| formula | symmetry | case | theory | remark | result |
|---|---|---|---|---|---|
| C | Fd-3m | Mg on C's site next to a vacancy of C | HSE | - | binding energy (positive if they attract) (Mg_C(+1) + v_C(0) → Mg_C–v_C(+1)) 7.93 eV; binding energy (positive if they attract) (Mg_C(0) + v_C(0) → Mg_C–v_C(0)) 8.89 eV; binding energy (positive if they attract) (Mg_C(-1) + v_C(0) → Mg_C–v_C(-1)) 8.65 eV; binding energy (positive if they attract) (Mg_C(-1) + v_C(-1) → Mg_C–v_C(-2)) 7.82 eV |
| ZrSc<sub>4</sub>O(001) surface | C2/c, monoclinic | a half-occupied layer of O termination above Sc | r²SCAN | - | tensile surface stress averaged over directions 0.7 N/m |
| hexagonal lanthana | - | Si<sub>La</sub>-O<sub>i</sub> associate | HSE | the host may rearrange around O_i(+2) | binding energy (positive if they attract) (Si_La(+1) + O_i(+2) → Si_La–O_i(+3)) -0.25 eV |
| ThTi<sub>2</sub>O<sub>6</sub> (thorium titanate) | C2/c, monoclinic | (111) face, O termination above O and TiO<sub>2</sub> | r²SCAN | - | surface energy 0.91 J/m² |